First-principles data

- MgZn2Cl6 [C2/c], (100) surface: r2SCAN+rVV10 (remark: perhaps lowered by a distortion) surface energy 0.33 J m⁻²